crystal & space group & functional & remark & mixing energy relative to Mg₃Y₃Au₂Ag and Cd₃Y₃Au₂Ag in the P6̄2m structure [meV atom⁻¹] \\
\hline
orthorhombic Mg₂CdY₃Au₂Ag & Amm2, orthorhombic & SCAN & doubtful: it includes the strain energy of another functional's geometry & -11.79 \\